Crystal & Symmetry & System & Method & Remark & Activation energy for P-vacancy-mediated diffusion at equilibrium under Mo-rich conditions, referenced to the most stable site [eV] & Equilibrium activation energy Q for diffusion via P vacancies in the P-rich limit, measured from its lowest-energy site [eV] \\
\hline
MoP & #187 & Al dissolved, chemical potentials bounded by the elemental phases or spontaneous vacancy formation, competing compounds not considered & PBEsol on r2SCAN geometries & the same calculation in r2SCAN missed its lab check & 3.62 & 6.13 \\